First-principles data

The (11-20) surface of GaScN2 (space group R3m) (5.0 Å film) was studied in PBEsol, where its CBM depth below vacuum equals 3.12 eV.